Hg2Cd3O5 (Cmcm) by r2SCAN → calculated band gap 0.7 eV
CuS2 (P-421m) by HSE06 → calculated band gap 0.0 eV; vs lab value: CuS2 (pyrite, Pa-3): band gap = 0 eV (a metal, no gap)
WO2Cl (No. 44) by r2SCAN → calculated band gap 1.3 eV
Rb2Mo3AuAs3 (P21/m) by HSE06 → calculated band gap 0.0 eV